Computed values

At the HSE level, GeSi3 [#63] shows a computed band gap of 1.07 eV.
At the LDA level, Mg2LaAg [#216] shows a bulk elastic modulus of 56 GPa.